Computed values

Formula  Symmetry  Functional  Result
CaGe2NbO7  C2  r2SCAN  hydrostatic pressure coefficient of the energy gap -5.3 meV/GPa; calculated dE_g/d ln V 0.69 eV; calculated a_V (lowest direct gap) -0.01 eV; volume scaling exponent of the magnetic moment 0.09; bulk modulus (K) 129 GPa
hexagonal Cs3In2Br9  P63/mmc  r2SCAN+rVV10  cesium 5p occupation number per atom 6.0; occupied Cs 5p band centre relative to the VBM -6.53 eV; indium 5s occupation number per atom 0.9; occupied In 5s band centre relative to the VBM -5.47 eV; indium 5p occupation number per atom 1.5; bromine 4p occupation number per atom 5.5